Simulation summary

formula  symmetry  theory  result
monoclinic Ba2O10Te3  C2/m  r²SCAN  avg. Bader vol. (Ba) 24.0 Å^3; avg. Bader vol. (Te) 10.5 Å^3; avg. Bader vol. (O) 14.5 Å^3
monoclinic CuFe4NiO8  C2/m  r2SCAN+U  nearest-neighbour Fe–O distance 1.87 Å; nearest-neighbour Cu–O distance 1.98 Å; nearest-neighbour Ni–O distance 2.05 Å
tetragonal AcCl2NaO  P4/nmm  r²SCAN  per-atom electron population of the occupied Ac(6d) states 1.1; Ac 6d-band center vs. VBM (occupied states) -1.87 eV; per-atom electron population of the occupied Ac(5f) states 0.4; Ac 5f-band center vs. VBM (occupied states) -1.28 eV; per-atom electron population of the occupied O(2p) states 4.7; O 2p-band center vs. VBM (occupied states) -0.92 eV
rhombohedral Mg2Ni9Zr  R-3m  r²SCAN  d ln μ/d ln V of the magnetic moment μ 1.89; bulk modulus −V(∂P/∂V) 164 GPa
cubic Cu3LaO12Ti4  Im-3  r2SCAN+U  magnetic polarization J 0.11 T; spin polarisation at the Fermi level -100 %
monoclinic Ag2CeNa2S4  C2/m  r²SCAN  electron DOS mass mde 32 m_0; conduction-band effective DOS at 300 K 4.6e+21 cm^-3; energy separation between the two lowest conduction bands 0.00 eV; mh* 1.5 m_0; DOS effective mass m*_DOS (holes) 2.7 m_0; valence-band effective DOS at 300 K 1.1e+20 cm^-3
tetragonal Al2CrCuRh4  P4/mmm  r²SCAN  avg. Bader vol. (Cr) 9.5 Å^3; avg. Bader vol. (Rh) 18.6 Å^3; avg. Bader vol. (Cu) 10.5 Å^3; avg. Bader vol. (Al) 5.5 Å^3
Ni2AuGa  P4/mmm  r²SCAN  free-carrier plasma frequency 2.49 eV; RMS Fermi velocity 3.23 ×10⁵ m/s; bulk resistivity × electron mean free path 29.4 ×10⁻¹⁶ Ω m²; plasma frequency along the direction where it is lowest 2.29 eV; maximum Drude plasma frequency 2.83 eV; ρ × λ (best axis) 24.7 ×10⁻¹⁶ Ω m²